First-principles data

Formula, Symmetry, Case, Functional, "τ_4ph⁻¹/τ_tot⁻¹ for heat-carrying modes (r2SCAN-BTE, T = 300 K) [%]", "Mean free path above which phonons carry half of the heat at 300 K (Boltzmann transport, r²SCAN) [nm]"
Pr₃GaSe₂, "C2/m, no. 12", temperature: 300, r²SCAN, 8.8, 49.5
HfMoN₂, "P6̄m2, no. 187", temperature: 300, r²SCAN, 4.0, 119.1
MoZn₃, "Pm3̄m, no. 221", temperature: 300, r²SCAN, 11.0, 19.7
pyrophanite (MnTiO₃), "R3̄, no. 148", temperature: 300, r²SCAN, 5.9, 44.1
Y₃VO₆, "Cmc2₁, no. 36", temperature: 300, r²SCAN, 6.6, 44.4
Sn₂MoO₆, "P2₁/c, no. 14", temperature: 300, r²SCAN, 2.9, 60.1
KV₃O₇, "Pmmn, no. 59", temperature: 300, r²SCAN, 13.0, 2.7
Mn4H7, P21/m, "temperature: 300, grain: 20", r2SCAN+rVV10, 11.0, 33.8